formula  symmetry  case  method  ΔE_f [eV]
zinc orthogermanate  I-42d, no. 122  Li_i^{0} defect, 28-atom cell, from the pure elements  PET-OMat-S (machine-learned potential)  0.02